Calculated properties

crystal & system & functional & avg. NN distance rNN [Å] & thickness excluding van der Waals radii [Å] & d_min(Se–first shell) [Å] & first-shell Se bond distance (max.) [Å] & resulting in-plane strain in the transverse direction [%] \\
\hline
ordered GaTe₀.₅Se₀.₅ & atomically thin sheet, uniaxial strain of +1% parallel to the shortest primitive vector & PBE & 2.537 & 4.897 & 2.545 & 2.558 & -0.221 \\